## substitutional Pd on the Ru site in amorphous Ru72B28, site-averaged
RPBE on r2SCAN geometries results
remark: the same calculation in r2SCAN missed its lab check; a learned potential made the glass; some hops differ from the host atom's; sites were chosen for an easy hop of the host's atom
activation energy of the vacancy hop relative to Ru's own (barrier difference less binding): -0.65 eV

## substitutional B on the Ru site in amorphous Ru72B28, site-averaged
PBEsol on r2SCAN geometries results
remark: the same calculation in r2SCAN missed its lab check; a learned potential made the glass; some hops differ from the host atom's; only 2 sites gave a value; sites were chosen for an easy hop of the host's atom
activation energy of the vacancy hop relative to Ru's own (barrier difference less binding): 0.62 eV

## substitutional Y on the Ru site in amorphous Ru80P20, site-averaged
PBEsol on r2SCAN geometries results
remark: the same calculation in r2SCAN missed its lab check; a learned potential made the glass; only 1 site gave a value; sites were chosen for an easy hop of the host's atom
activation energy of the vacancy hop relative to Ru's own (barrier difference less binding): -0.44 eV

## substitutional Ge on the Ru site in amorphous Ru37Ta37N26, site-averaged
PBEsol on r2SCAN geometries results
remark: not checked against measurements; a learned potential made the glass; some hops end in hardly any well; some hops differ from the host atom's; only 1 site gave a value; sites were chosen for an easy hop of the host's atom
activation energy of the vacancy hop relative to Ru's own (barrier difference less binding): -0.65 eV

## substitutional Zn on the Ru site in amorphous Ru50Ti50, site-averaged
PBEsol on r2SCAN geometries results
remark: the same calculation in r2SCAN missed its lab check; a learned potential made the glass; sites were chosen for an easy hop of the host's atom
activation energy of the vacancy hop relative to Ru's own (barrier difference less binding): -0.17 eV